At the HSE level, Mo substituting for Mg in Mg2SiO4 (Fd-3m) (1 in 16) shows a substitution energy of 4.67 eV.
At the DD-r²SCANH level, a substitutional Sr impurity at the Ba site (Sr_{Ba}) (4-fold site) in palmierite-type Ba3Nb2O8 (1/6 substitution) shows a calculated largest energy gap near the Fermi level of 7.446 eV and a calculated energy separation between the highest filled and lowest empty states of 7.446 eV.
At the r²SCAN level, a substitutional Au impurity at the Pt site (Au_{Pt}) in PtPd3 intermetallic (P-6m2) (doped with 25% gold) shows a DOS within ~0.4 eV of EF of 1.623 states/eV per atom.
According to DFT-LDA, a sheet of ZrVSe4 (zirconium vanadium selenide) (P2/m) (1L) (remark: doubtful: it includes the strain energy of another functional's geometry) has a formation energy of -0.85 eV atom⁻¹.
According to optB88-vdW, a substitutional Ge impurity at the C site (Ge_{C}) (next to 6 Zr) in HfZr3Al2C2 (hafnium zirconium aluminum carbide) (P3m1) (1/8 substitution) (remark: doubtful: it includes the strain energy of another functional's geometry) has a substitution energy of 3.18 eV.
According to GGA-PBEsol, BaSiGe (Amm2) has a DOS within ~0.4 eV of EF of 0.504 states/eV per atom and a mixing enthalpy with respect to P6/mmm BaSi2 and P6/mmm BaGe2 of 25.92 meV/atom.
According to mBJ, a substitutional Co impurity at the P site (Co_{P}) in CuN2P (I-42d) (1/8 substitution) has a calculated largest energy gap near the Fermi level of 1.950 eV and a calculated energy separation between the highest filled and lowest empty states of 0.340 eV.
At the GGA-PBEsol level, a neutral La-site vacancy (V_{La}) in LaRh2GaGe (lanthanum rhodium gallium germanide) (I4mm) (periodic cell with 25 atoms) shows a DOS within ~0.4 eV of EF of 0.485 states/eV per atom.
According to HSE, a substitutional Re impurity at the Ta site (Re_{Ta}) in TaB2 (tantalum boride) (P-3m1) (1/18 substitution) has a substitution energy of 2.92 eV.
According to DD-RSH-CAM, a neutral Mg vacancy in RbMgAuTe2 (C2/m) (30-atom cell) has a calculated energy separation between the highest filled and lowest empty states of 2.027 eV.
At the r²SCAN level, the (100) surface of C2N3Ti3Zr2 (C2/m) (film thickness 4.5 Å) shows a mean nearest-neighbour (NN) spacing of 2.013 Å, a distance between the top and bottom atomic planes of the slab of 3.281 Å and a separation of the closest pair of atoms of 1.949 Å.
According to r²SCAN, the neutral Sr self-interstitial (Sr_{i}) in SrGa2O4 (strontium gallium oxide) (I-42d) (periodic cell with 28 atoms) has a greatest distance moved by any host atom of 1.225 Å.
At the GGA-PBEsol level, Ba4TiCoO8 (barium titanium cobalt oxide) (Cmmm) shows a formation energy of -2.61 eV atom⁻¹.
At the HSE level, a (110) film of Ti3Fe2Pd intermetallic (thickness ≈ 8 Å, indices referred to the ordered cell) shows a DOS within ~0.2 eV of EF of 0.543 states/eV per atom.
At the r²SCAN level, a substitutional Sn impurity at the Mg site (Sn_{Mg}) in SrMgAu2Ga2 intermetallic (P-3m1) (1/9 substitution) shows a DOS within ~0.4 eV of EF of 0.362 states/eV per atom.
At the HSEsol level, the (100) surface of Ti2In5 intermetallic (P4/mbm) (film thickness 9.9 Å) shows a DOS within ~0.2 eV of EF of 0.591 states/eV per atom.